* AlCu2PtSc4 [R-3m], (11-20) surface, 4.6 Å film: DFT-HSE06 (remark: doubtful: it includes the strain energy of another functional's geometry) γ_surf 1.35 J m-2